compound & space group & case & method & result \\
\hline
ZnₓMg₁₋ₓAl₂O₄ (x = 0.5) & Fd3̄m & substitutionally disordered alloy & r²SCAN & formation enthalpy -3.1 eV per atom \\
VS₂ & P6₃/mmc & layer: kind 1 of 2 & r2SCAN+rVV10 & exfoliation energy 22.1 meV/Å²; per-atom exfoliation energy 65 meV atom⁻¹; IE (monolayer) 5.72 eV; monolayer electron affinity 5.63 eV \\